DFT results

[rev-vdW-DF2] ZrSnS4 in P2/m, sheet, 2 layers: E_vac − E_CBM = 6.54 eV